First-principles data

At the HSE level, the (0 0 1) face of NbMoSi (space group Pnma) (4.0 Å film) shows a DOS within ~0.2 eV of EF of 0.700 states/eV per atom. According to OFR2, MgAuCu2 (space group I4/mmm) has a DOS within ~0.2 eV of EF of 0.296 states/eV per atom and a mean Fermi speed of 10.88 10⁵ m/s. According to r²SCAN+SOC, the (0 1 0) face of ZrMo₃C₂N₂ (space group C2/m) (7.4 Å film) has a DOS within ~0.2 eV of EF of 0.437 states/eV per atom. At the DFT-LDA level, the (100) surface of ScIrGa (space group Pnma) (12.6 Å film) shows a DOS within ~0.2 eV of EF of 0.640 states/eV per atom. At the r²SCAN level, the (1 0 0) face of Ti₂Se (space group C2/m) (20.6 Å film) shows a DOS within ~0.2 eV of EF of 0.890 states/eV per atom. According to r²SCAN+SOC, the (112̄0) face of BaCu (space group R3̄m) (8.7 Å film) has a DOS within ~0.2 eV of EF of 0.679 states/eV per atom. At the GGA-PBEsol level, the (0 0 1) face of CeScSb (space group I4/mmm) (8.1 Å film) shows a DOS within ~0.2 eV of EF of 3.951 states/eV per atom, a spin polarization around the Fermi energy of 70.54 % and a highest spin moment of any atom of 1.224 μ_B. According to r²SCAN-L, a (110)-oriented slab of YZr₂Ga (about 8 Å thick (on the ordered crystal's own axes), with Hf for the outermost Zr) has a DOS within ~0.2 eV of EF of 1.107 states/eV per atom. According to r²SCAN+SOC, La₂IrRhB₂N₂ (space group P4̄m2) has a DOS within ~0.2 eV of EF of 0.201 states/eV per atom. At the HSE level, a (100)-oriented slab of La₂SnSe₅ (about 12 Å thick (on the ordered crystal's own axes)) shows a DOS within ~0.2 eV of EF of 0.087 states/eV per atom. According to HISS, a (100)-oriented slab of Ti₇Nb₃ (about 13 Å thick (on the ordered crystal's own axes), with Ta for the outermost Ti) has a DOS within ~0.2 eV of EF of 1.027 states/eV per atom. At the HSE12 level, Sc₄PdGa₃ (space group P4/mmm) shows a DOS within ~0.2 eV of EF of 0.279 states/eV per atom. At the GGA-PBEsol level, the (112̄0) face of Co₂N (space group P3̄1m) (6.9 Å film) (remark: doubtful) shows a DOS within ~0.2 eV of EF of 1.202 states/eV per atom, a spin polarization around the Fermi energy of -25.88 % and a highest spin moment of any atom of 0.943 μ_B. At the TASK level, YB₂C₂ (space group I4/mcm) shows a DOS within ~0.2 eV of EF of 0.145 states/eV per atom. According to DFT-LDA, CaMnAsH (space group P4/nmm) has a DOS within ~0.2 eV of EF of 0.401 states/eV per atom, a spin polarization around the Fermi energy of -24.19 % and a highest spin moment of any atom of 2.001 μ_B. According to HSE06+D3(BJ), Zr₂TaSe₆ (space group R3̄) (remark: doubtful: the average over energy may be far from the value at the Fermi level itself, and can even change the other way) has a DOS within ~0.2 eV of EF of 0.344 states/eV per atom. At the HSE level, a (110)-oriented slab of Hf₃RuZn₂ (about 9 Å thick, with Co for the outermost Ru) shows a DOS within ~0.2 eV of EF of 0.509 states/eV per atom. At the HSE level, the (10-10) surface of Y3NiGa3Sn2 (space group P-62m) (12.4 Å film) shows a DOS within ~0.2 eV of EF of 0.361 states/eV per atom. At the HSE level, the (10-10) surface of Ti5Ru (space group P63/mmc) (4.7 Å film) shows a DOS within ~0.2 eV of EF of 0.779 states/eV per atom. At the GGA-PBEsol level, Fe₃B₄ (space group Immm) shows a DOS within ~0.2 eV of EF of 0.586 states/eV per atom, a spin polarization around the Fermi energy of -34.35 %, a G_Hill of 145.2 GPa, a polycrystalline Young's modulus (Hill) of 374.1 GPa, a highest spin moment of any atom of 1.175 μ_B and a νH of 0.288. At the HSE level, the (001) surface of V2Pd5 (space group C2/c) (10.4 Å film) shows a DOS within ~0.2 eV of EF of 0.358 states/eV per atom, a spin polarization around the Fermi energy of 2.22 % and a highest spin moment of any atom of 1.997 μ_B. According to BEEF-vdW, the (1 1 0) face of Ta₃WMo (space group C2/m) (8.6 Å film) has a DOS within ~0.2 eV of EF of 0.866 states/eV per atom. At the HSE level, the (112̄0) face of InSnSb (space group R3m) (8.5 Å film) shows a DOS within ~0.2 eV of EF of 0.192 states/eV per atom. According to GGA-PBEsol, Mg₂ScPd (space group F4̄3m) has a DOS within ~0.2 eV of EF of 0.856 states/eV per atom, a mean Fermi speed of 3.543 10⁵ m/s, a G_Hill of 26.61 GPa, a polycrystalline Young's modulus (Hill) of 71.41 GPa, a stiffness matrix element C11 of 92.78 GPa and a stiffness matrix element C12 of 66.63 GPa. According to vdW-DF-cx, Y₂PdAs₂ (space group P6₃mc) has a DOS within ~0.2 eV of EF of 0.221 states/eV per atom. According to HSE12s, the (1 0 0) face of Pd₇Cu₅ (space group C2/m) (3.6 Å film) (remark: doubtful) has a DOS within ~0.2 eV of EF of 0.526 states/eV per atom. According to GAM, FeNi6 (space group R-3) has a DOS within ~0.2 eV of EF of 1.239 states/eV per atom, a spin polarization around the Fermi energy of -76.08 % and a highest spin moment of any atom of 3.023 μ_B. At the DFT-LDA level, the (1 1 0) face of MgSc₄Ag₅ (space group P4/mmm) (9.4 Å film) shows a DOS within ~0.2 eV of EF of 0.942 states/eV per atom. At the r²SCAN level, the (1 0 0) face of V₇Sn (space group I4/mmm) (6.4 Å film) shows a DOS within ~0.2 eV of EF of 1.549 states/eV per atom. At the GGA-PBEsol level, Sc2SnN (space group P63/mmc) shows a DOS within ~0.2 eV of EF of 0.306 states/eV per atom. According to BEEF-vdW, a nanosheet of HfZrTaSe₆ (space group R3) (1 layer) has a DOS within ~0.2 eV of EF of 0.443 states/eV per atom. At the GGA-PBEsol level, the (10-10) surface of SrPt2CuSi2 (space group P-3m1) (10.8 Å film) (remark: doubtful) shows a DOS within ~0.2 eV of EF of 0.369 states/eV per atom.